Calculated properties

## Hf4NiPd7Sn4 in P-43m
PET-OMat-S (machine-learned potential) results
remark: doubtful: the cell and its end members may not have kept one structure
energy of mixing from HfPd2Sn and HfNi2Sn in the Fm-3m structure: 8.192 meV/atom